Computed values

formula, symmetry, system, theory, remark, work function φ [eV], lab value
YNb2B6, P6/mmm, "(10-10) surface, 4.7 Å film", PBEsol, -, 4.9, -
Ti5Ni6Al, Immm, "(001) surface, 6.0 Å film", r2SCAN, -, 3.9, -
Ti3Ru intermetallic, P4/mmm, "(110) face, film 4.3 angstroms in thickness", r2SCAN, -, 4.1, -
CuO, I4/m, "(100) surface, 10.3 Å film", PBEsol, -, 4.8, CuO (C2/c): work function 5.34 eV (photoemission)
GeS5Sc5, C2/m, "(100) face, film 11.0 angstroms in thickness", PBEsol, -, 3.8, -
MgZn2-type Ag2K, -, "(10-10) face, film 5.0 angstroms in thickness", r2SCAN+D3(BJ)-ATM, -, 2.5, -
SrAuZn3 intermetallic, I4mm, "(100) face, film 8.5 angstroms in thickness", PBEsol, -, 3.5, -
Y4Au3Zn intermetallic, P4/mmm, "(110) face, film 5.0 angstroms in thickness", r2SCAN+SOC, -, 3.4, -
UFe4Sn2 intermetallic, P42/mnm, "(100) face, film 10.6 angstroms in thickness", PBEsol, doubtful, 4.1, -
TaV2Fe3, P4/mmm, "(110) surface, 9.9 Å film", mBEEF, -, 4.7, -
HfAuAg, -, "(110) film, about 8 Å thick, with Cu for the outermost Ag", LDA, -, 4.3, -
MoReS2Te2, Imm2, "(110) face, film 5.0 angstroms in thickness", r2SCAN, -, 4.7, -